Computed values

crystal  space group  method  density of states within about 0.2 eV of the Fermi energy [states/eV per atom]
MgTaInC  P-6m2  r²SCAN  0.484